At the GGA-PBEsol level, WTiC [Cmmm, #65] shows a ΔHf of -0.43 eV per atom.